Simulation summary

We ran r2SCAN+rVV10 with HSE06 band edges on a Cs-on-Tb antisite defect in Cs3Tb2DyS6 (cesium terbium dysprosium sulfide) in C2/m, No. 12 (in the growth regime where the defect forms most readily) (remark: further charges may be stable) and found that its formation energy with Fermi level at valence band top (charge -1) is 4.09 eV and its formation energy with Fermi level at valence band top (charge -2) is 5.25 eV.

We ran r2SCAN+rVV10 with HSE06 band edges on a missing Te atom in In2Te2Se in Cc, No. 9 (at (0.15, 0.28, 0.9), Wyckoff 4a) (remark: further charges may be stable) and found that its unpaired electrons (charge +2) is 0.00, its unpaired electrons (charge 0) is 0.00, its unpaired electrons (charge -1) is 1 and its unpaired electrons (charge -2) is 0.00.

We ran r²SCAN on a neutral missing Ti atom in Ba7SrTi8O24 (barium strontium titanium oxide) in I4mm, No. 107 (Wyckoff 8c, x = 0.25, y = 0.25, z = 0.88, titanium-rich) and found that its defect formation energy is 13.43 eV.

We ran r²SCAN on a dilute B atom occupying a C lattice site in Y4C5 (yttrium carbide) in Pbam, No. 55 and found that its heat of solution at saturation is 0.80 eV and its change of volume is 3.7 Å³ per solute atom.